DFT results

When an O vacancy near the interface of monoclinic HfO2(001) on amorphous SiO2 (0.6 Å into the amorphous SiO2 from interface 2, at a site bonded to 1 Hf + 1 Si) is calculated with TASK (remark: one site in one model; a metastable level in HSE06; the same calculation in HSE06 missed its lab check), the ε(+1/0) − E<sub>VBM</sub> (monoclinic HfO<sub>2</sub>) is 2.68 eV.